{"formula": "low-density amorphous structure of InGaZnO4 at 5.53 grams per cubic centimetre", "case": "Zn atom (bonded to 5 O at 1.90 to 2.18 Å), quenched, defect-free, sample ID 6", "xc": "HSE06 on r²SCAN geometries", "remark": "such values missed their lab check; a learned potential made the glass", "QCC C_Q for Zn-67 [MHz]": -11.0}